DFT results

pseudobrookite Ga2TiO5 by r2SCAN meta-GGA -> formation energy -2.51 eV per atom
lanthanum diselenide (LaSe2) (P2_1/c) by r²SCAN+rVV10 -> formation energy -2.04 eV per atom